DFT results

pristine copper (111) substrate, I atom (bonded to 3 Cu of the surface) of adsorbed atomic I, coverage 1.14 per nm² by r²SCAN+rVV10 → bond length I-Cu (to the surface) 2.65 Å, height above the adsorbate-free surface's top heavy atom 2.2 Å